ωB97M-V/C-PCM//B3LYP-D4 run on aqueous-phase acidic hydrolysis of the silicon–nitrogen bond by H3O⁺ in silicon nitride modeled as the Si(NHSiH3)(NH2)2-NHSiH3 cluster, extra explicit waters: 3, etchant: 1 M, mechanism: associative (remark: this method missed its lab check; in ωB97M-V/SMD it lies below a neighboring minimum, so is no barrier from that side) finished: ΔG(TS3, 3 H transfers) vs. separated reactants at 25 °C = 1.5 kJ/mol, G_rel of the 4th TS (H transfer, 25 °C, zero at separated reactants) = 5.4 kJ/mol
r²SCAN run on cation-deficient wurtzite GaN with 4.17% of cation sites vacant to compensate O on 12.5% of anion sites, relaxed lattice, Ga46N42O6 simulation cell (remark: not checked against measurements) finished: c-axis longitudinal speed of sound under open-circuit conditions = 7.86 km s⁻¹
rev-vdW-DF2 run on SiMe4 adsorbed on bare NiSi(010), in the setting Pnma, whose b is the shortest axis, associative (non-dissociative) adsorption at 0.89 nm⁻² (remark: not checked against measurements; the thin slab distorts; the surface is metastable, as it has a lower form) finished: E_ads (negative for stable adsorption) = -0.36 eV
scalar-relativistic LDA run on pair of neutral Cu and In atoms in vacuum, head-on approach along the lowest potential curve found, at the stated c.m. energy (remark: not checked against measurements) finished: minimum interatomic separation R_min in a collision at 1000 eV = 0.620 Å, minimum interatomic separation R_min in a collision at 3000 eV = 0.4488 Å